DFT results

Within DFT-r2SCAN, ScPtZn₁₁ in C2/m is found to have a DOS at E_F of 0.34 per eV per atom.